Within DFT-PBEsol, ordered YIn0.5Ga0.5O3 [R3] is found to have an average electron effective mass of 0.38 m_0. A 2D sheet of Co1 Fe1 O4 (strained +2% along both in-plane axes) was studied in DFT (LDA) (remark: doubtful), where its DOS spin polarization near E_F equals -10.14 % and its strain energy per atom equals 6.395 meV/atom.